We ran r2SCAN on orthorhombic CuCrHfS$_{4}$ [Imma] and found that its net magnetic moment μ is 0.00 μB per atom.

We ran r2SCAN on hexagonal SmAuGe [P6$_{3}$mc] and found that its per-atom electron population of the occupied Ge(4p) states is 3.2 and its Ge 4p-band center vs. E$_{F}$ (occupied states) is -3.20 eV.

We ran r2SCAN on trigonal CsNaHfF$_{6}$ [P$\bar{3}$1c] and found that its calculated band gap is 7.76 eV.

When hexagonal LaAlBi$_{2}$ [P6/mmm] is calculated with r2SCAN+rVV10, the N(E$_{F}$) including spin-orbit coupling is 0.28 per eV per atom.

We ran r2SCAN+rVV10 on monoclinic Cs$_{2}$MgCd$_{2}$Se$_{4}$ [C2/m] and found that its valence-band separation E$_{v1}$ − E$_{v2}$ is 0.01 eV.

We ran r2SCAN on Ta3AlC [Cmcm] and found that its volume is 14.8 Å^3/atom.

We ran r2SCAN on Y2CoCuC [P4/mmm] and found that its plasma frequency ω$_{p}$ is 3.17 eV, its √⟨v_F²⟩ is 3.98 ×10⁵ m/s, its interconnect figure of merit ρλ is 20.8 ×10⁻¹⁶ Ω m², its smallest intraband plasma frequency is 3.00 eV, its largest principal value of ω$_{p}$ is 3.48 eV and its electrical resistivity times electron mean free path (ρ·λ) for transport along the best axis is 18.2 ×10⁻¹⁶ Ω m².

We ran r2SCAN+rVV10 on CaSnSe2 [R-3m] and found that its hole effective mass in the ab plane is 0.33 m0 and its hole effective mass along the c axis is 0.26 m0.

We ran r2SCAN on tetragonal ZrTiCu$_{2}$Ge$_{4}$ [P4mm] and found that its average QTAIM charge of Zr is 1.51 e, its average QTAIM charge of Ti is 1.35 e, its average QTAIM charge of Cu is -0.16 e and its average QTAIM charge of Ge is -0.64 e.

When tetragonal YRu$_{2}$Zn$_{2}$C [P4/mmm] is calculated with r2SCAN, the density of states at the Fermi level is 0.40 per eV per atom.

When KNp2Se6 [Immm] is calculated with r2SCAN+rVV10, the density of states at the Fermi level is 0.40 per eV per atom.

We ran r2SCAN+U on orthorhombic chromium orthovanadate [Imma] and found that its hole effective mass along b is 1.6 m0, its hole effective mass along the c axis is 1.6 m0 and its m$_{h}$* along a is 1.8 m0.